First-principles data

CCSD(T)//ωB97X-D3(BJ) gives e + Mg(CF₃)Cl → CF₃ + MgCl+ + 2e (dissociative ionization, gas phase) (remark: not checked against measurements) a thermochemical onset at 0 K of 10.53 eV. r2SCAN-D4//ωB97X-D3(BJ) predicts that e + SnBr₂ → Br + SnBr+ + 2e (dissociative ionization, gas phase) (remark: not checked against measurements) has a thermochemical onset at 0 K of 10.58 eV. PBE0-D3(BJ)//ωB97X-D3(BJ) gives the gas-phase dissociative electron attachment e⁻ + TiCl(NMe2)2 → TiCl(NMe2)⁻ + NMe2 (remark: not checked against measurements; a ground state's spin is unsure) a thermochemical onset at 0 K of 2.85 eV. r2SCAN-D4//ωB97X-D3(BJ) predicts that the RhCl + H⁺ + 2e⁻ channel in the electron ionization of gas-phase RhHCl (remark: not checked against measurements) has a thermochemical onset at 0 K of 16.28 eV. r2SCAN-D4//ωB97X-D3(BJ) predicts that the gas-phase dissociative electron attachment e⁻ + Ru(allyl)(CO)3 → Ru(CO)3⁻ + allyl (remark: not checked against measurements) has a thermochemical onset at 0 K of 0.52 eV. CCSD(T)//ωB97X-D3(BJ) predicts that the gas-phase dissociative ionization e⁻ + Ti(SH)2 → Ti(SH) + SH⁺ + 2 e⁻ (remark: not checked against measurements) has a thermochemical onset at 0 K of 14.22 eV. CCSD(T)//ωB97X-D3(BJ) predicts that the O⁻ + AlBr⁺ ion-pair channel of gas-phase AlOBr under electron impact (remark: not checked against measurements) has a thermochemical onset at 0 K of 12.05 eV. ωB97M-V//ωB97X-D3(BJ) predicts that e + CoH(CO) → H + Co(CO)+ + 2e (dissociative ionization, gas phase) (remark: not checked against measurements) has a thermochemical onset at 0 K of 9.68 eV. ωB97M-V//ωB97X-D3(BJ) predicts that the gas-phase dissociative ionization e⁻ + Si(CF3)Cl3 → Si(CF3)Cl2 + Cl⁺ + 2 e⁻ (remark: not checked against measurements) has a thermochemical onset at 0 K of 17.79 eV. CCSD(T)//ωB97X-D3(BJ) predicts that e + SnBrI → Br + SnI+ + 2e (dissociative ionization, gas phase) (remark: not checked against measurements) has a thermochemical onset at 0 K of 10.21 eV. PBE0-D3(BJ)//ωB97X-D3(BJ) gives the gas-phase dissociative ionization e⁻ + Zr(OMe) → Zr⁺ + OCH3 + 2 e⁻ (remark: not checked against measurements; an atom's spin-orbit lowering may be too small) a thermochemical onset at 0 K of 11.03 eV. B2GP-PLYP-D3(BJ)//ωB97X-D3(BJ) predicts that e + IrH(PF₃)₂ → PF₃ + IrH(PF₃)+ + 2e (dissociative ionization, gas phase) (remark: not checked against measurements) has a thermochemical onset at 0 K of 10.16 eV. PBE0-D3(BJ)//ωB97X-D3(BJ) predicts that the InCl(OSiH₃)⁻ + Cl dissociation channel of electron attachment to an isolated InCl₂(OSiH₃) molecule (remark: not checked against measurements) has a thermochemical onset at 0 K of 0.40 eV. r2SCAN-D4//ωB97X-D3(BJ) gives the H⁻ + WCl⁺ ion-pair channel of gas-phase WHCl under electron impact (remark: not checked against measurements) a thermochemical onset at 0 K of 10.26 eV. ωB97M-V//ωB97X-D3(BJ) predicts that gas-phase negative ion formation via e⁻ + FeI(CO)₂ → Fe(CO)₂ + I⁻ (remark: not checked against measurements) has a thermochemical onset at 0 K of 0.11 eV. ωB97M-V//ωB97X-D3(BJ) predicts that the Cl⁻ + Te(SH)⁺ ion-pair channel of gas-phase TeCl(SH) under electron impact (remark: not checked against measurements; a ground state's spin is unsure) has a thermochemical onset at 0 K of 7.53 eV.